When MoN (phase not stated) is measured, the work function is 5.33 eV (capacitor top electrode material). When MoN(10-10) (P63/mmc, hexagonal) (4.9 Å film) is calculated with PBE, the workfunction is 4.45 eV.
When Ta4WC5(010) (Immm, orthorhombic) (6.6 Å film) is calculated with PBEsol, the workfunction is 3.64 eV.
When L21-TiNi2Al(110) (8.3 Å film) is calculated with PBE, the workfunction is 4.23 eV.
We ran RPBE on the (010) surface of TiWSi4 (Amm2) (6.7 Å film) and found that its workfunction is 4.49 eV.